Crystal	Case	Theory	Remark	Result
layered hexagonal (held flat) Zn0.67Mg0.33O with Sc on 4.17% of the cation sites and compensating vacancies on 2.08% of the cation sites	stress-free, one quasi-random Zn29Mg16Sc2O48 cell	LDA	not checked against measurements	a lattice parameter 3.417 Å; c-axis lattice constant 4.293 Å
Na-doped polar orthorhombic Hf0.5Zr0.5O2 (Pca2₁) with Na on 6.25% of cation sites and charge-compensating vacancies on 4.69% of O sites	cell and ions relaxed to zero stress, single Hf15Zr15Na2O61 SQS cell	r2SCAN+rVV10	not checked against measurements	a lattice parameter 5.220 Å; b-axis lattice constant 5.052 Å; c-axis lattice constant 5.102 Å
layered hexagonal phase of AlN containing beryllium at 4.17% and germanium at 4.17% of the cation sites, constrained to stay flat	cell and ions relaxed to zero stress, single Al44Be2Ge2N48 SQS cell	r²SCAN	not checked against measurements	a lattice parameter 3.274 Å; c-axis lattice constant 4.176 Å
zinc blende AlN co-doped with 12.5% Sr and 12.5% Hf on the cation sites	cell and ions relaxed to zero stress, single Al36Sr6Hf6N48 SQS cell	r2SCAN+rVV10	not checked against measurements	a lattice parameter 4.575 Å
layered hexagonal phase of GaN containing zinc at 25% and molybdenum at 8.33% of the cation sites, constrained to stay flat	cell and ions relaxed to zero stress, single Ga32Zn12Mo4N48 SQS cell	PBEsol	not checked against measurements	a lattice parameter 3.336 Å; c-axis lattice constant 4.746 Å
Ca/Ti co-doped rocksalt Al0.67Sc0.33N with 2.08% Ca and 2.08% Ti on the cation sites	cell and ions relaxed to zero stress, single Al30Sc16TiCaN48 SQS cell	LDA	not checked against measurements	a lattice parameter 4.197 Å
wurtzite GaN with P on 2.08% of the anion sites	stress-free, Ga48PN47 cell	PBEsol	not checked against measurements	a lattice parameter 3.196 Å; c-axis lattice constant 5.210 Å
layered hexagonal phase of ZnO containing sodium at 4.17% and indium at 4.17% of the cation sites, constrained to stay flat	cell and ions relaxed to zero stress, single Zn44Na2In2O48 SQS cell	r²SCAN	not checked against measurements	a lattice parameter 3.448 Å; c-axis lattice constant 4.480 Å